Computed values

Task: estimate the r2SCAN on HSE06 geometries result for Si on Ga's site next to a vacancy of P in zinc-blende GaP (space group F-43m) (charge -1, spin 1/2, about C1 symmetry, nucleus: P with 4 Ga at 2.35 to 2.40 Å, 2.4 Å from the atom with the most spin, mean of 2 alike) (remark: a lower, rearranged state exists; the isotropic part lacks core polarization).
Answer: isotropic ³¹P hyperfine coupling a 104 MHz and axial ³¹P hyperfine coupling b (A∥ = a + 2b) 12.0 MHz